First-principles data

(110) USeTe surface (Pnma, orthorhombic), 5.5 Å thick by LDA (remark: doubtful: it includes the strain energy of another functional's geometry) -> surface energy σ 0.76 J/m²
Ti4RhAg (P4/mmm), (110) surface, 4.2 Å film by HISS (remark: doubtful: it includes the strain energy of another functional's geometry) -> surface energy σ 2.22 J/m²
Mg3Ga2Al (Ibam), (010) surface, 14.2 Å film by r2SCAN -> surface energy σ 0.72 J/m²
(100) CeOBiS2 surface (P4/nmm, tetragonal), 6.0 Å thick by PBEsol -> surface energy σ 0.79 J/m²
Sc3PtZn3Si2 (P-62m), (10-10) surface, 22.5 Å film by PBEsol -> surface energy σ 1.72 J/m²
(110) MnRhCoSi surface (F-43m, cubic), 8.1 Å thick by r2SCAN (remark: doubtful: it includes the strain energy of another functional's geometry) -> surface energy σ 2.06 J/m²
ScPt2Zn2Ga2 (R-3m), (0001) surface, 13.8 Å film by LDA (VWN) (remark: doubtful: it includes the strain energy of another functional's geometry) -> surface energy σ 1.43 J/m²
(010) Ca6IrAg5 surface (Cmmm, orthorhombic), 7.6 Å thick by HSE06 (remark: doubtful: it includes the strain energy of another functional's geometry) -> surface energy σ 0.58 J/m²